rev-vdW-DF2 predicts that HI on the cymene-covered Ru(0001) surface (0.6 cymene nm⁻²) (1.59 nm² cell, cymene: p-cymene) (remark: an adsorbed state may be short-lived) has a shortest I–Ru bond length between adsorbate and surface of 2.69 angstrom and an iodine–hydrogen bond length in the adsorbate of 1.73 angstrom.